rock salt ZnO with Na on 16.7% of the cation sites and In on 16.7% of the cation sites, stress-free, one quasi-random Zn32Na8In8O48 cell
functional: LDA
remark: not checked against measurements
a-axis lattice parameter: 4.323 Å

amorphous mixed oxide of indium, gallium and zinc in the atomic proportions 1:4:1, Ga atom (bonded to 4 O; 3.77 Å from the defect) at interstitial H (charge -1; as a hydroxyl; nearest metals Zn at 2.4 Å, Ga at 2.4 Å, Ga at 2.4 Å, Ga at 2.5 Å and Ga at 2.7 Å)
functional: LAK on r²SCAN geometries
remark: such values missed their lab check; a learned potential made the glass; metals trap two of the electrons, and in HSE06 such forms are almost never as stable as charge +1; includes a lasting rearrangement of the glass
nuclear quadrupole coupling constant C_Q of ⁷¹Ga: -11.0 MHz